DFT results

Ag4CoCuSn2 (Pm), superlattice period 1 + 1 by LDA (remark: doubtful: it includes the strain energy of another functional's geometry) -> ΔEf 0.09 eV atom⁻¹